DFT results

## GaAsO4 (space group C2221)
r2SCAN results
strongest Raman line: 423 cm-1
strongest Raman line percent of area: 46
strongest Raman line efficiency: 170 ×10⁻⁹ per cm per sr
total Raman efficiency: 380 ×10⁻⁹ per cm per sr
mean electronic permittivity: 2.75

## SrAg6F8 (space group R-3)
r2SCAN + SOC results
remark: The undoped crystal's own electrons and holes change the coefficient by 10 μV/K or more up to 10¹⁸ per cm³ at 600 K and up to 10¹⁹ at 900 K, and the second set's often at heavier doping and lower temperature too. Those values, of which some even have their sign reversed, hang on the gap, and on giving electrons and holes the same relaxation time. r2SCAN usually makes a gap too narrow. HSE06 gives these bands a gap of 2.39 eV; The holes are so heavy that they may hop rather than move in bands, which the calculation assumes
undoped conductivity over relaxation time (a, 900 K): 0.022 ×10¹⁸ per Ω m s
undoped conductivity over relaxation time (c, 900 K): 0.021 ×10¹⁸ per Ω m s